Computed values

When V2F9 [No. 1] (element: Li) is calculated with r²SCAN+U, the average Li intercalation voltage is 5.27 V and the Li insertion capacity is 96 mAh/g.

When Co2AsO6 [No. 12] (element: Li) is calculated with DFT (r2SCAN), the average Li intercalation voltage is 4.48 V and the Li insertion capacity is 91 mAh/g.

When VAgF6 [No. 148] (element: Li) is calculated with r²SCAN+U, the average Li intercalation voltage is 4.36 V and the Li insertion capacity is 96 mAh/g.

We ran r²SCAN+U on MnCuTeO6 [No. 34] (element: Li) and found that its average Li intercalation voltage is 3.58 V and its Li insertion capacity is 77 mAh/g.